Relaxed structures from a DFT study of Br on N's site in ScAl7N8 (Cm)

They can include metastable forms and reference structures, such as a clean host or a free molecule. Learned potentials proposed many of the starting structures, and made any amorphous part.

A periodic cell (Al28BrN31Sc4, charge +2), relaxed in r2SCAN with forces of up to 0.14 eV/Å left:
64
Lattice="-5.0116 6.3218 5.4805 5.0116 6.3218 -5.4805 -5.0257 6.3218 -5.484" pbc="T T T"
Al 0.051 11.046 -8.162
N -0.641 9.472 -7.416
Al -2.52 9.444 -7.281
Al -2.436 12.642 -7.309
N -0.532 12.642 -7.306
Al -0.753 6.321 -5.465
Br 1.887 6.321 -5.462
Al -4.975 9.511 -5.482
N -3.062 9.479 -5.476
Sc 0.008 9.459 -5.481
N 2.092 9.516 -5.475
Sc -5.015 12.642 -5.488
N -2.944 12.642 -5.494
Al -4.976 15.773 -5.481
N -3.062 15.804 -5.475
Al -2.47 11.05 -4.604
Al -2.47 14.233 -4.603
N -0.679 7.853 -4.458
N -5.511 8 -4.482
Al -2.544 7.974 -4.468
N -5.615 10.968 -4.505
N -0.595 11.143 -4.513
N -5.616 14.315 -4.505
N -5.511 17.285 -4.482
Al 2.727 8.255 -4.322
N -3.077 11.028 -2.784
Al 0.045 11.045 -2.766
N -3.078 14.256 -2.783
N -3.084 4.72 -2.676
N 1.946 4.719 -2.686
Al 0.021 4.754 -2.733
Al -4.96 7.916 -2.682
N -3.083 7.92 -2.676
Al 0.022 7.886 -2.733
N 1.947 7.922 -2.685
Al -5.003 11.05 -2.749
Al -5.004 14.234 -2.748
Al -2.366 12.642 -2.248
N -0.558 12.642 -1.964
N -0.608 6.32 -1.941
N -5.652 9.491 -1.937
Al -7.524 12.642 -1.942
N -5.624 12.642 -1.872
Al -2.42 3.154 -1.822
N -0.518 3.152 -1.827
Al -2.491 6.32 -1.831
Al -7.531 9.519 -1.799
Al -2.418 9.487 -1.823
N -0.517 9.489 -1.826
Al -4.993 6.32 0.019
N -3.044 6.321 0.004
N -2.92 9.446 0.004
Sc -5.003 9.503 -0.001
Sc -9.97 12.643 -0.017
N -7.832 12.642 -0.007
Al -2.463 4.776 0.917
Al -2.463 7.865 0.918
N -5.607 7.819 0.967
Al -7.556 10.988 1.013
N -5.69 11.109 1.022
Al -2.285 10.707 1.158
N -3.081 4.735 2.724
Al -4.967 7.917 2.714
N -3.082 7.904 2.725

A periodic cell (Al28BrN31Sc4), relaxed in r2SCAN with forces of up to 0.15 eV/Å left:
64
Lattice="-5.0116 6.3218 5.4805 5.0116 6.3218 -5.4805 -5.0257 6.3218 -5.484" pbc="T T T"
Al 0.09 11.016 -8.086
N -0.618 9.443 -7.353
Al -2.415 12.642 -7.353
Al -2.506 9.474 -7.309
N -0.501 12.641 -7.276
Al -0.95 6.323 -5.462
N -3.049 9.537 -5.504
Al -4.949 9.555 -5.48
Sc -4.977 12.642 -5.478
N -2.904 12.642 -5.506
Al -4.943 15.727 -5.477
N -3.043 15.746 -5.506
Sc 4.931 6.317 -5.404
Sc 0.057 9.376 -5.422
N 2.176 9.386 -5.418
Al -2.43 11.061 -4.609
Al -2.428 14.223 -4.61
N -5.607 10.992 -4.508
N -0.553 11.121 -4.516
N -5.608 14.292 -4.507
N -0.823 7.869 -4.409
Al 2.861 7.897 -4.375
Al -2.698 8.003 -4.445
N -5.291 8.108 -4.413
N -5.272 17.169 -4.406
N -3.078 11.034 -2.792
Al 0.034 11.04 -2.75
N -3.077 14.253 -2.796
N 1.951 4.734 -2.713
Al 0.013 4.762 -2.747
Al 0.011 7.882 -2.743
N 1.949 7.908 -2.712
Al -5.03 11.063 -2.749
Al -5.03 14.219 -2.747
N -3.059 4.709 -2.582
Al -4.926 7.943 -2.61
N -3.065 7.935 -2.582
Al -2.405 12.644 -2.169
Al -7.616 12.642 -1.96
N -5.758 12.639 -1.953
N -0.582 12.643 -1.959
N -0.589 6.321 -1.919
N -5.63 9.517 -1.878
Al -2.403 3.128 -1.777
N -0.508 3.155 -1.817
Al -2.467 6.322 -1.784
Al -7.517 9.49 -1.83
Al -2.404 9.517 -1.776
N -0.508 9.487 -1.813
Br -3.646 12.67 -0.13
Al -4.96 6.321 0.043
N -7.898 12.644 -0.006
N -3.02 6.324 0.052
Sc -4.957 9.585 0.055
N -2.838 9.587 0.063
Al -2.448 4.708 0.935
Al -2.448 7.939 0.936
N -5.563 7.841 0.965
Al -7.711 10.962 1.034
N -5.829 11.099 1.064
Al -2.138 11.073 1.104
N -3.107 4.711 2.726
Al -4.976 7.924 2.73
N -3.105 7.93 2.727

A periodic cell (Al28BrN31Sc4, atomic moments summing to 1 μB), relaxed in r2SCAN with forces of up to 0.21 eV/Å left:
64
Lattice="-5.0116 6.3218 5.4805 5.0116 6.3218 -5.4805 -5.0257 6.3218 -5.484" pbc="T T T"
Al 0.092 11.015 -8.083
N -0.625 9.444 -7.357
Al -2.414 12.643 -7.351
Al -2.505 9.465 -7.301
N -0.507 12.643 -7.284
N -2.915 6.321 -5.481
Al -0.896 6.322 -5.452
N -3.045 9.524 -5.497
Al -4.942 9.556 -5.467
Sc -4.975 12.643 -5.476
N -2.904 12.643 -5.508
Al -4.941 15.73 -5.467
N -3.044 15.762 -5.497
Sc 4.76 6.317 -5.428
Sc 0.037 9.381 -5.429
N 2.14 9.463 -5.435
Al -2.432 11.056 -4.609
Al -2.431 14.231 -4.609
Al -2.69 7.97 -4.457
N -5.608 11.003 -4.498
N -0.56 11.123 -4.519
N -5.608 14.282 -4.497
N -0.803 7.854 -4.412
N -5.322 8.133 -4.38
Al 2.851 8.081 -4.389
N -5.318 17.15 -4.376
N -3.08 11.029 -2.797
Al 0.042 11.041 -2.756
N -3.079 14.256 -2.796
N 1.964 4.728 -2.73
Al 0.021 4.762 -2.745
Al 0.019 7.88 -2.744
N 1.962 7.915 -2.727
Al -5.023 11.066 -2.733
Al -5.022 14.22 -2.732
N -3.055 4.714 -2.595
Al -4.92 7.948 -2.605
N -3.057 7.93 -2.595
Al -2.39 12.642 -2.201
N -0.577 12.645 -2.012
N -0.58 6.321 -1.917
N -5.637 9.519 -1.878
Al -7.616 12.643 -1.918
N -5.729 12.643 -1.9
Al -2.399 3.132 -1.784
N -0.499 3.16 -1.813
Al -2.462 6.322 -1.791
Al -7.517 9.501 -1.82
Al -2.399 9.512 -1.783
N -0.499 9.483 -1.813
Br -3.479 12.646 -0.098
Al -4.972 6.321 0.039
N -3.03 6.321 0.04
N -2.873 9.499 0.045
Sc -4.976 9.583 0.05
Al -2.453 4.745 0.938
Al -2.453 7.897 0.938
N -5.571 7.841 0.961
Al -7.701 10.994 1.024
Al -2.158 10.884 1.085
N -5.812 11.112 1.068
N -3.096 4.72 2.73
Al -4.968 7.925 2.723
N -3.095 7.923 2.73

A periodic cell (Al28BrN31Sc4, charge -2, atomic moments summing to 0.9 μB), relaxed in r2SCAN with forces of up to 0.23 eV/Å left:
64
Lattice="-5.0116 6.3218 5.4805 5.0116 6.3218 -5.4805 -5.0257 6.3218 -5.484" pbc="T T T"
Al 0.091 11.012 -8.082
N -0.61 9.431 -7.368
Al -2.41 12.642 -7.419
Al -2.493 9.497 -7.338
N -0.5 12.642 -7.282
Al -4.938 9.558 -5.497
N -3.046 9.577 -5.531
Sc -4.948 12.642 -5.497
N -2.882 12.642 -5.545
Al -4.937 15.727 -5.496
N -3.044 15.707 -5.53
Al -1.046 6.321 -5.429
Sc 0.048 9.329 -5.436
N 2.167 9.406 -5.417
Al -2.417 11.086 -4.592
N -0.536 11.096 -4.57
Al -2.416 14.197 -4.592
Al 2.904 7.843 -4.507
N -5.587 11.001 -4.521
N -5.587 14.283 -4.521
N -0.927 7.893 -4.393
Al -2.826 8.011 -4.449
N -5.187 8.12 -4.401
N -5.191 17.163 -4.4
N 1.957 4.732 -2.773
Al 0.004 4.761 -2.773
Al 0.002 7.879 -2.773
N 1.956 7.909 -2.772
Al 0.079 11.012 -2.811
N -3.052 11.082 -2.777
N -3.052 14.201 -2.777
Al -5.008 11.093 -2.745
Al -5.008 14.191 -2.744
Al -4.921 7.949 -2.601
N -3.062 4.69 -2.544
N -3.063 7.95 -2.542
N -0.379 12.642 -2.139
Al -7.683 12.642 -1.97
N -5.805 12.641 -1.961
N -0.582 6.32 -1.929
Al -7.505 9.465 -1.858
N -5.622 9.53 -1.889
Al -2.249 12.641 -1.91
Al -2.387 3.071 -1.764
N -0.489 3.159 -1.837
Al -2.467 6.32 -1.788
N -0.488 9.482 -1.835
Al -2.387 9.569 -1.763
Al -4.951 6.319 0.032
Sc -4.965 9.631 0.043
N -7.952 12.641 -0.026
Br -3.817 12.649 -0.044
Sc -0.2 12.641 -0.032
N -3.007 6.32 0.053
N -2.847 9.557 0.064
Al -2.43 4.699 0.924
N -5.548 7.865 0.911
Al -2.43 7.941 0.924
Al -7.833 10.952 1.031
Al -2.109 11.12 0.973
N -5.934 11.071 1.086
N -3.07 4.677 2.698
Al -4.932 7.949 2.67
N -3.07 7.963 2.698

A periodic cell (Al28BrN31Sc4, charge -4), relaxed in r2SCAN with forces of up to 0.45 eV/Å left:
64
Lattice="-5.0116 6.3218 5.4805 5.0116 6.3218 -5.4805 -5.0257 6.3218 -5.484" pbc="T T T"
Al 0.107 11.012 -8.054
Al -2.39 12.642 -7.497
N -0.617 9.435 -7.363
Al -2.496 9.518 -7.34
N -0.481 12.646 -7.253
Al -2.493 15.767 -7.344
N -2.867 12.644 -5.568
Al -4.927 9.561 -5.49
N -3.034 9.599 -5.533
Sc -4.927 12.642 -5.496
Al -4.929 15.724 -5.498
N -3.038 15.684 -5.541
Al -1.103 6.316 -5.402
Sc 0.014 9.324 -5.419
N 2.116 9.422 -5.38
Al 2.918 7.785 -4.586
Al -2.423 11.103 -4.577
N -0.545 11.101 -4.552
Al -2.422 14.188 -4.58
N -5.595 11.007 -4.52
N -5.593 14.279 -4.524
N -0.972 7.896 -4.373
Al -2.894 8.022 -4.42
N -5.085 8.142 -4.372
N -5.063 17.142 -4.372
N 1.931 4.723 -2.771
Al -0.014 4.765 -2.766
Al -0.005 7.876 -2.773
N 1.935 7.915 -2.778
Al 0.094 10.999 -2.802
N -3.066 11.106 -2.785
N -3.07 14.185 -2.784
Al -5.011 11.108 -2.73
Al -5.014 14.186 -2.736
Al -4.905 7.957 -2.576
N -3.052 4.675 -2.469
N -3.048 7.97 -2.482
N -0.233 12.646 -2.162
Al -7.764 12.645 -1.951
N -5.853 12.65 -1.96
N -0.59 6.324 -1.914
N -5.625 9.535 -1.881
N -0.482 3.169 -1.823
Al -2.472 6.323 -1.753
N -0.479 9.473 -1.833
Al -2.144 12.651 -1.751
Al -2.378 2.992 -1.704
Al -2.373 9.653 -1.708
N -7.982 12.647 -0.01
Br -3.886 12.597 -0.019
Sc -0.236 12.643 -0.019
Al -4.956 6.326 0.064
N -3.015 6.321 0.091
N -2.884 9.534 0.098
Sc -4.989 9.657 0.063
Al -2.439 4.693 0.939
N -5.556 7.874 0.928
Al -2.437 7.946 0.94
Al -2.086 11.168 0.903
Al -7.923 10.938 1.064
N -6.008 11.059 1.122
N -3.056 4.654 2.707
Al -4.918 7.971 2.678
N -3.057 7.991 2.706

A periodic cell (Al28BrN31Sc4, charge -3, atomic moments summing to 0.5 μB), relaxed in r2SCAN with forces of up to 0.48 eV/Å left:
64
Lattice="-5.0116 6.3218 5.4805 5.0116 6.3218 -5.4805 -5.0257 6.3218 -5.484" pbc="T T T"
Al 0.102 11.007 -8.074
Al -2.402 12.643 -7.462
N -0.625 9.433 -7.375
Al -2.504 9.501 -7.329
N -0.492 12.64 -7.275
N -2.874 12.644 -5.563
N -3.046 15.693 -5.56
Al -4.941 9.553 -5.497
N -3.046 9.587 -5.521
Sc -4.937 12.637 -5.505
Al -4.936 15.713 -5.511
Al -1.083 6.307 -5.425
Sc 0.025 9.321 -5.439
N 2.126 9.424 -5.405
Al 2.904 7.79 -4.61
Al -2.42 11.1 -4.579
N -0.544 11.096 -4.576
Al -2.419 14.201 -4.607
N -5.588 11.003 -4.522
N -5.594 14.274 -4.533
N -0.954 7.881 -4.393
Al -2.865 8.007 -4.443
N -5.151 8.119 -4.397
N -5.13 17.137 -4.397
N 1.932 4.719 -2.755
Al -0.015 4.761 -2.776
Al 0 7.875 -2.786
N 1.947 7.906 -2.797
Al 0.087 10.996 -2.827
N -3.042 11.119 -2.759
N -3.077 14.216 -2.816
Al -5.005 11.106 -2.739
Al -5.019 14.19 -2.75
Al -4.926 7.948 -2.602
N -3.057 4.679 -2.515
N -3.066 7.955 -2.522
N -0.305 12.627 -2.17
Al -7.73 12.638 -1.97
N -5.835 12.644 -1.967
N -0.591 6.323 -1.93
Al -7.501 9.45 -1.882
N -5.616 9.533 -1.888
N -0.483 3.165 -1.837
Al -2.474 6.318 -1.778
N -0.496 9.479 -1.845
Al -2.392 9.591 -1.759
Al -2.192 12.744 -1.842
Al -2.381 3.021 -1.733
Al -4.954 6.32 0.039
Sc -4.965 9.65 0.048
N -7.978 12.639 -0.027
Br -3.852 12.597 -0.031
Sc -0.237 12.643 -0.037
N -3.011 6.326 0.065
N -2.837 9.571 0.074
Al -2.436 4.696 0.924
N -5.547 7.874 0.907
Al -2.433 7.949 0.923
Al -7.892 10.936 1.037
Al -2.089 11.143 1.012
N -5.983 11.05 1.096
N -3.063 4.661 2.691
Al -4.927 7.956 2.669
N -3.067 7.976 2.695

A periodic cell (Al28BrN31Sc4, charge -1, atomic moments summing to 0.5 μB), relaxed in r2SCAN with forces of up to 0.14 eV/Å left:
64
Lattice="-5.0116 6.3218 5.4805 5.0116 6.3218 -5.4805 -5.0257 6.3218 -5.484" pbc="T T T"
Al 0.091 11.015 -8.073
N -0.62 9.439 -7.354
Al -2.417 12.643 -7.37
Al -2.502 9.488 -7.317
N -0.507 12.643 -7.277
Al -4.94 9.557 -5.474
N -3.048 9.562 -5.508
Sc -4.964 12.643 -5.475
N -2.897 12.643 -5.516
Al -4.939 15.729 -5.474
N -3.047 15.724 -5.508
Al -0.991 6.321 -5.421
Sc 0.038 9.355 -5.424
N 2.146 9.446 -5.425
Al -2.423 11.077 -4.584
Al -2.423 14.21 -4.585
Al 2.883 7.963 -4.472
N -5.598 10.999 -4.5
N -0.546 11.11 -4.541
N -5.598 14.287 -4.5
N -0.88 7.88 -4.389
Al -2.776 7.998 -4.445
N -5.232 8.113 -4.386
N -5.231 17.172 -4.386
N 1.967 4.738 -2.759
Al 0.009 4.761 -2.753
Al 0.008 7.882 -2.752
N 1.966 7.905 -2.759
Al 0.058 11.028 -2.78
N -3.064 11.066 -2.766
N -3.064 14.221 -2.767
Al -5.018 11.077 -2.732
Al -5.018 14.209 -2.732
N -3.062 4.704 -2.556
Al -4.921 7.949 -2.593
N -3.062 7.939 -2.556
N -0.484 12.643 -2.073
Al -2.328 12.643 -2.008
N -0.576 6.321 -1.915
N -5.631 9.525 -1.874
Al -7.635 12.643 -1.948
N -5.768 12.643 -1.931
Al -2.393 3.107 -1.767
N -0.492 3.158 -1.817
Al -2.463 6.321 -1.782
Al -7.514 9.477 -1.837
Al -2.393 9.536 -1.767
N -0.492 9.485 -1.816
Al -4.958 6.321 0.039
N -7.927 12.643 -0.016
Br -3.714 12.647 -0.042
Sc -0.181 12.643 -0.012
N -3.014 6.321 0.054
N -2.866 9.519 0.055
Sc -4.974 9.608 0.056
Al -2.443 4.721 0.938
N -5.557 7.854 0.939
Al -2.443 7.921 0.938
Al -7.788 10.966 1.036
Al -2.127 11.002 1.008
N -5.891 11.084 1.09
N -3.085 4.701 2.722
Al -4.952 7.937 2.7
N -3.085 7.941 2.722

A periodic cell (Al28BrN31Sc4, charge -1, atomic moments summing to 1.4 μB), relaxed in r2SCAN:
64
Lattice="-5.0116 6.3218 5.4805 5.0116 6.3218 -5.4805 -5.0257 6.3218 -5.484" pbc="T T T"
Al 0.082 11.015 -8.089
N -0.617 9.439 -7.357
Al -2.413 12.643 -7.371
Al -2.498 9.48 -7.306
N -0.507 12.643 -7.282
N -2.925 6.321 -5.482
Br 1.391 6.321 -5.476
N -3.051 9.546 -5.498
Al -4.945 9.553 -5.473
Sc -4.96 12.643 -5.485
N -2.894 12.643 -5.518
Al -4.945 15.733 -5.473
N -3.051 15.74 -5.498
Al -0.957 6.321 -5.428
Sc 0.033 9.367 -5.433
N 2.136 9.465 -5.431
Al -2.428 11.075 -4.581
Al -2.428 14.212 -4.581
Al -2.742 7.981 -4.453
N -5.591 11.008 -4.497
N -0.551 11.108 -4.548
N -5.592 14.278 -4.497
N -0.856 7.875 -4.401
Al 2.847 8.033 -4.435
N -5.307 8.124 -4.388
N -5.307 17.162 -4.388
Al 0.007 4.761 -2.751
Al 0.006 7.882 -2.751
Al 0.078 11.022 -2.791
N -3.062 11.071 -2.767
N -3.062 14.215 -2.767
N 1.956 4.727 -2.738
N 1.956 7.915 -2.738
Al -5.01 11.085 -2.723
Al -5.01 14.201 -2.723
N -3.068 4.701 -2.578
Al -4.93 7.949 -2.608
N -3.068 7.942 -2.578
N -0.412 12.643 -2.116
Al -2.268 12.643 -2.017
N -0.588 6.321 -1.921
N -5.629 9.525 -1.877
Al -7.659 12.643 -1.924
N -5.759 12.643 -1.895
Al -2.394 3.098 -1.774
N -0.493 3.16 -1.819
Al -2.473 6.321 -1.792
Al -7.51 9.485 -1.826
Al -2.394 9.545 -1.774
N -0.493 9.482 -1.819
Al -4.967 6.321 0.038
N -3.021 6.321 0.047
N -2.876 9.499 0.05
Sc -4.979 9.597 0.048
Sc -0.289 12.643 -0.005
Al -2.436 4.735 0.937
N -5.563 7.857 0.933
Al -2.437 7.908 0.937
Al -2.164 10.931 1.046
Al -7.754 10.983 1.028
N -5.868 11.09 1.079
N -3.067 4.695 2.718
Al -4.934 7.942 2.689
N -3.067 7.947 2.718

A periodic cell (Al28BrN31Sc4, charge +1, atomic moments summing to 0.5 μB), relaxed in r2SCAN with forces of up to 0.23 eV/Å left:
64
Lattice="-5.0116 6.3218 5.4805 5.0116 6.3218 -5.4805 -5.0257 6.3218 -5.484" pbc="T T T"
Al 0.051 11.046 -8.176
N -0.631 9.472 -7.41
Al -2.508 9.445 -7.295
Al -2.435 12.642 -7.308
N -0.53 12.642 -7.308
N -2.782 6.32 -5.482
Al -0.749 6.32 -5.461
Al -4.973 9.509 -5.486
N -3.059 9.477 -5.482
Sc 0.011 9.455 -5.478
N 2.084 9.525 -5.486
Sc -5 12.642 -5.501
N -2.93 12.642 -5.492
Al -4.973 15.774 -5.486
N -3.059 15.807 -5.482
Br 1.889 6.32 -5.443
Al -2.465 11.047 -4.61
Al -2.465 14.236 -4.609
N -5.507 8.014 -4.484
Al -2.545 7.964 -4.47
N -5.609 10.969 -4.512
N -0.595 11.146 -4.512
N -5.609 14.314 -4.512
N -5.507 17.27 -4.484
N -0.679 7.849 -4.449
Al 2.737 8.299 -4.3
Al -5.008 11.048 -2.756
N -3.085 11.024 -2.793
Al 0.04 11.052 -2.764
Al -5.008 14.236 -2.755
N -3.086 14.26 -2.793
N -3.083 4.721 -2.676
N 1.938 4.729 -2.676
Al 0.019 4.757 -2.731
Al -4.96 7.916 -2.695
N -3.083 7.92 -2.676
Al 0.019 7.884 -2.731
N 1.938 7.912 -2.676
Al -2.395 12.642 -2.241
N -0.6 12.642 -1.986
N -0.625 6.32 -1.937
N -5.642 9.49 -1.93
Al -7.533 12.642 -1.921
N -5.623 12.642 -1.877
Al -2.423 3.153 -1.821
N -0.522 3.151 -1.827
Al -2.499 6.32 -1.824
Al -7.519 9.518 -1.815
Al -2.422 9.487 -1.821
N -0.522 9.49 -1.827
Al -4.996 6.32 0.021
N -3.049 6.32 0.016
N -2.927 9.437 -0.006
Sc -5 9.508 0.003
Sc -9.961 12.642 -0.044
Al -2.456 4.767 0.928
Al -2.457 7.873 0.928
N -5.606 7.816 0.968
Al -7.557 10.998 1.011
N -5.69 11.113 1.032
Al -2.274 10.663 1.181
N -3.086 4.741 2.733
Al -4.972 7.91 2.717
N -3.086 7.899 2.733

A periodic cell (Al28BrN31Sc4, charge +2), relaxed in r2SCAN with forces of up to 0.18 eV/Å left:
64
Lattice="-5.0116 6.3218 5.4805 5.0116 6.3218 -5.4805 -5.0257 6.3218 -5.484" pbc="T T T"
Al -0.038 10.965 -8.293
N -0.655 9.477 -7.421
Al -2.505 9.449 -7.308
Al -2.379 12.645 -7.331
N -0.39 12.645 -7.326
N -2.914 6.322 -5.48
Al 0.032 6.323 -5.459
N 1.969 6.323 -5.479
Al -4.99 9.493 -5.467
N -3.041 9.481 -5.471
Sc 0.011 9.5 -5.524
N 2.071 9.491 -5.5
N -2.784 12.644 -5.494
Al -4.99 15.797 -5.468
N -3.041 15.808 -5.471
Al -0.086 12.644 -5.351
Sc -4.779 12.645 -5.068
Al 2.573 7.915 -4.596
N -5.607 7.995 -4.551
N -5.608 17.295 -4.551
N -0.572 7.829 -4.499
Al -2.471 7.889 -4.535
N -5.631 10.956 -4.477
Al -2.42 11.023 -4.528
N -0.574 11.108 -4.458
N -5.633 14.334 -4.478
Al -2.421 14.266 -4.527
Al 0.2 4.446 -2.891
Al 0.2 8.199 -2.889
Al -5.049 8.004 -2.812
N -3.101 11.057 -2.75
N -3.149 4.698 -2.748
N 2.016 4.745 -2.742
N -3.148 7.947 -2.749
N 2.016 7.901 -2.742
Al -5.004 11.027 -2.701
Al 0.04 11.122 -2.712
N -3.101 14.233 -2.749
Al -5.005 14.262 -2.703
N -5.668 9.492 -1.94
Al -2.526 12.645 -1.853
N -0.648 12.645 -1.929
N -0.524 3.123 -1.827
Al -2.452 3.162 -1.844
Al -3.259 6.323 -1.807
Br -0.755 6.323 -1.831
Al -7.517 9.519 -1.828
Al -2.452 9.483 -1.845
N -0.525 9.525 -1.828
Al -7.448 12.645 -1.829
N -5.535 12.645 -1.836
Sc -5.002 9.466 -0.044
N -2.942 9.477 -0.02
Sc -10.001 12.644 -0.022
N -3.162 6.322 0.069
Al -2.49 4.743 0.94
Al -2.492 7.903 0.939
Al -7.484 11.078 0.947
Al -2.439 11.052 0.883
N -5.586 7.859 1.023
N -5.584 11.139 0.981
N -3.075 4.761 2.762
Al -4.972 7.847 2.769
N -3.075 7.885 2.763

A periodic cell (Al28BrN31Sc4), relaxed in r2SCAN with forces of up to 0.33 eV/Å left:
64
Lattice="-5.0116 6.3218 5.4805 5.0116 6.3218 -5.4805 -5.0257 6.3218 -5.484" pbc="T T T"
Al -0.151 10.918 -8.29
N -0.63 9.391 -7.39
Al -2.473 9.402 -7.303
Al -2.617 12.64 -7.325
N -0.459 12.634 -7.334
N -2.891 6.315 -5.452
N 1.991 6.314 -5.468
Al -4.972 9.518 -5.474
N -3.019 9.471 -5.461
Sc 0.024 9.455 -5.471
N 2.087 9.518 -5.506
Sc -4.742 12.638 -5.469
Al -4.973 15.753 -5.471
N -3.019 15.796 -5.462
Al 0.042 6.312 -5.422
N -2.647 12.633 -5.397
Al -0.265 12.635 -5.317
Al 2.596 7.941 -4.628
N -5.594 8.013 -4.592
N -5.599 17.258 -4.589
Al -2.461 7.881 -4.482
N -5.588 11.021 -4.511
Al -2.424 11.002 -4.477
N -5.591 14.25 -4.508
Al -2.424 14.265 -4.476
N -0.536 7.793 -4.417
N -0.584 11.053 -4.417
N -3.273 4.648 -2.767
N 2.15 4.642 -2.796
Al -5.163 8.028 -2.81
N -3.271 7.974 -2.761
N 2.162 7.991 -2.802
Al 0.272 4.675 -2.741
Al 0.282 7.943 -2.733
N -3.065 11.038 -2.699
Al -4.968 11.071 -2.736
Al 0.064 11.062 -2.696
Al -4.971 14.201 -2.733
N -3.068 14.229 -2.7
Br -1.256 6.309 -1.852
N -5.638 9.558 -1.914
N -0.602 12.632 -1.922
Al -2.449 3.193 -1.845
N -0.487 3.182 -1.829
Al -3.506 6.311 -1.776
Al -2.446 9.431 -1.843
N -0.485 9.441 -1.826
Al -7.481 9.549 -1.823
Al -7.422 12.636 -1.802
N -5.514 12.635 -1.796
Al -2.485 12.634 -1.838
N -2.925 9.431 -0.023
Sc -4.988 9.489 0.004
Sc -9.977 12.634 -0.001
N -3.322 6.314 0.129
Al -2.487 4.78 0.934
Al -2.489 7.848 0.935
Al -2.419 11.009 0.856
Al -7.477 11.068 0.993
N -5.597 7.894 1.064
N -5.552 11.149 1.058
N -3.05 4.774 2.777
Al -4.95 7.881 2.785
N -3.053 7.853 2.779

A periodic cell (Al28BrN31Sc4, atomic moments summing to 1 μB), relaxed in r2SCAN with forces of up to 0.37 eV/Å left:
64
Lattice="-5.0116 6.3218 5.4805 5.0116 6.3218 -5.4805 -5.0257 6.3218 -5.484" pbc="T T T"
Al -0.109 10.912 -8.308
N -0.642 9.413 -7.402
N -0.433 12.634 -7.36
Al -2.483 9.42 -7.301
Al -2.476 12.635 -7.317
N 1.987 6.313 -5.472
N -3.01 9.466 -5.455
Sc 0.011 9.451 -5.482
N 2.066 9.501 -5.501
Al -4.98 9.561 -5.486
Al -4.979 15.708 -5.486
N -3.009 15.803 -5.455
N -2.904 6.313 -5.446
Al 0.039 6.312 -5.4
Sc -4.663 12.635 -5.42
N -2.576 12.635 -5.418
Al -0.241 12.634 -5.333
Al 2.588 7.931 -4.618
N -5.597 8.024 -4.592
N -5.598 17.244 -4.592
Al -2.458 7.879 -4.49
N -5.626 11.013 -4.489
Al -2.405 10.997 -4.484
N -5.626 14.256 -4.488
Al -2.405 14.272 -4.484
N -0.537 7.804 -4.4
N -0.564 11.056 -4.425
N -3.244 4.657 -2.759
N 2.1 4.688 -2.786
N 2.101 7.938 -2.786
Al -5.12 8.034 -2.827
N -3.243 7.969 -2.759
Al 0.232 4.577 -2.696
Al 0.232 8.048 -2.695
N -3.092 11.047 -2.72
Al -5 11.069 -2.735
Al 0.055 11.088 -2.698
Al -5.001 14.201 -2.734
N -3.092 14.222 -2.721
Br -1.119 6.312 -1.87
N -5.652 9.535 -1.922
N -0.624 12.635 -1.924
N -0.538 3.111 -1.83
Al -2.468 3.17 -1.84
Al -3.436 6.313 -1.796
Al -7.494 9.528 -1.821
Al -2.467 9.455 -1.84
N -0.537 9.514 -1.83
Al -7.432 12.635 -1.797
N -5.526 12.635 -1.775
Al -2.508 12.635 -1.844
N -2.946 9.446 -0.021
Sc -5.001 9.496 -0.002
Sc -9.995 12.634 -0.004
N -3.292 6.313 0.093
Al -2.491 4.772 0.928
Al -2.491 7.854 0.928
Al -2.424 11.016 0.862
Al -7.47 11.069 0.99
N -5.575 7.891 1.055
N -5.55 11.142 1.08
N -3.061 4.767 2.781
Al -4.957 7.86 2.782
N -3.062 7.859 2.781

A periodic cell (Al28BrN31Sc4, charge -2), relaxed in r2SCAN with forces of up to 0.27 eV/Å left:
64
Lattice="-5.0116 6.3218 5.4805 5.0116 6.3218 -5.4805 -5.0257 6.3218 -5.484" pbc="T T T"
Al -0.211 10.893 -8.323
N -0.61 9.369 -7.354
N -0.473 12.634 -7.366
Al -2.447 9.39 -7.3
Al -2.656 12.632 -7.348
Al -4.949 15.641 -5.558
N -2.985 9.456 -5.453
N 2.069 9.521 -5.521
Al -4.96 9.579 -5.516
Sc -4.672 12.671 -5.519
N -2.957 15.826 -5.457
N -2.873 6.316 -5.439
Al 0.059 6.316 -5.352
Sc 0.013 9.423 -5.421
N -2.567 12.641 -5.398
Al -0.326 12.639 -5.345
Al 2.62 7.952 -4.657
N -5.565 17.212 -4.658
N -5.568 8.026 -4.643
N -5.618 11.021 -4.499
Al -2.423 11.002 -4.488
N -5.635 14.252 -4.464
Al -2.415 14.281 -4.488
Al -2.44 7.871 -4.448
N -0.584 11.056 -4.427
N -0.512 7.781 -4.317
N 2.264 4.599 -2.851
N 2.241 8.004 -2.851
N -3.333 4.634 -2.788
Al -5.209 8.039 -2.836
N -3.315 7.985 -2.772
Al -4.988 11.087 -2.749
N -3.092 11.058 -2.722
Al 0.046 11.081 -2.708
Al -4.982 14.189 -2.73
N -3.079 14.227 -2.717
Al 0.351 4.712 -2.591
Al 0.325 7.93 -2.512
N -0.523 3.142 -1.851
Al -2.465 3.208 -1.859
Al -2.479 9.441 -1.863
N -0.569 9.535 -1.872
N -5.627 9.575 -1.908
Al -2.492 12.639 -1.853
N -0.61 12.648 -1.935
Br -1.338 6.249 -1.824
Al -3.547 6.312 -1.788
Al -7.467 9.542 -1.831
Al -7.417 12.634 -1.792
N -5.513 12.634 -1.752
N -2.959 9.421 -0.044
Sc -5.015 9.523 0.03
Sc -9.966 12.62 -0.016
N -3.001 12.631 -0.001
N -3.373 6.315 0.134
Al -2.385 10.978 0.813
Al -2.494 4.789 0.918
Al -2.505 7.841 0.928
Al -7.455 11.078 1.024
N -5.588 7.902 1.061
N -5.515 11.162 1.136
N -3.06 4.778 2.784
N -3.06 7.846 2.791
Al -4.958 7.89 2.782
